r2SCAN predicts that a (10-11) slab of rhombohedral potassium niobate (remark: may be polar) has a surface energy of 0.91 J/m2.

r2SCAN gives ordered Cu₂Ga₂.₅Al₀.₅ (P-3m1) a net moment of 0.00 μB/atom.

r2SCAN+U predicts that LuNiO3 (P21/c) has a density of 9.10 g/cm³ and an energy above competing phases of -5 meV/atom.

HSE06 predicts that RbVCl6 (C2/c) has a calculated band gap of 1.87 eV.

DD-RSH-CAM gives protoenstatite (magnesium metasilicate) a calculated band gap of 9.12 eV. As measured, MgSiO3 (enstatite, Pbca) has a band gap of 8.8 eV (300 K, normal-incidence specular reflectance).

r2SCAN+U gives Pr4Cu4O11 (P2/m) an energy above competing phases of 49 meV/atom.

r2SCAN gives Zn₃Si₂O₇ (P2₁) a volume of 12.1 Å³/atom.

r2SCAN gives the lead hafnium titanium oxide Pb₄HfTi₃O₁₂ (I4mm) a shear modulus of 47 GPa and a Young's modulus of 118 GPa.